Compound & Case & Method & Remark & Mean size of the quadrupole coupling C_Q of ¹⁷O (over all) [MHz] & Mean size of the quadrupole coupling C_Q of ¹⁷O (over the 54 bonded to 3 metals) [MHz] & Mean size of the quadrupole coupling C_Q of ¹⁷O (over the 42 bonded to 4 metals) [MHz] \\
\hline
a-InGaZnO4 model prepared by cooling at 3 K/ps & 96 O atoms, pristine, quenched model 2 & r2SCAN & such values missed their lab check; a learned potential made the glass & 3.84 & 4.75 & 2.68 \\